Calculations on LuFe2B2 in I4/mmm with r²SCAN yield a partial DOS of Lu 5d states at E_F per eV and Lu atom of 0.28, a partial DOS of Lu 4f states at E_F per eV and Lu atom of 0.008, a partial DOS of Fe 3d states at E_F per eV and Fe atom of 0.38 and a partial DOS of B 2p states at E_F per eV and B atom of 0.21.
With r²SCAN, we obtain for CaAg2In4 in Pnma a density of states at the Fermi level of 0.31 per eV per atom.
Calculations on CaPt2ZnSi2 in P-3m1 with r²SCAN yield a width of the hyperbolic region of 1.35 eV and a ⟨ε_2^inter⟩ (800–2500 nm) of 14.
Calculations on monoclinic MgCuGe₂O₆ in C2/c with r²SCAN yield a V/N of 11.0 Å^3/atom.
With r²SCAN, we obtain for tetragonal Ga₃Rh₂ in I4/mmm a reflectivity for light of wavelength 450 nm of 46 %, a reflectivity for light of wavelength 550 nm of 42 %, a reflectivity for light of wavelength 633 nm of 43 % and a reflectivity for light of wavelength 650 nm of 44 %.
With r2SCAN+rVV10, we obtain for monoclinic PbCaI₄ in C2/m a V/N of 41.4 Å^3/atom.
Calculations on orthorhombic SrAl₂S₄ (strontium thioaluminate) in Fddd with r²SCAN yield a CBM effective mass of 0.77 mₑ.
With r2SCAN+U, we obtain for rhombohedral In₂CeNaBr₆ in R3 a ΔE_hull of 35 meV/atom and a ρ of 3.97 g cm⁻³.
With r2SCAN+rVV10, we obtain for trigonal Sn₂PbSe₃ in P3̄m1 an E_form of -0.51 eV/atom.
With r²SCAN, we obtain for monoclinic Pd₆Fe₂Mn in C2/m an average volume of manganese atoms by Bader partitioning of 10.9 Å³, an average volume of iron atoms by Bader partitioning of 11.0 Å³ and an average volume of palladium atoms by Bader partitioning of 16.3 Å³.
With r²SCAN, we obtain for monoclinic Cu₁₇Ca₇O₂₄ in Pm a B/G of 2.12, a longitudinal sound velocity of 4.81 km/s, a transverse sound velocity of 2.59 km/s, an average sound speed v_avg of 2.89 km/s, a Θ_D of 376 K and a glass limit of κ_lat of 1.1 W/mK.
Calculations on TaZn2 in P63/mmc with r²SCAN yield a number of 5d electrons per tantalum atom in filled states of 4.6, an E_F-referenced center of mass of the occupied Ta 5d partial DOS of -1.51 eV, a number of 3d electrons per zinc atom in filled states of 9.9 and an E_F-referenced center of mass of the occupied Zn 3d partial DOS of -7.39 eV.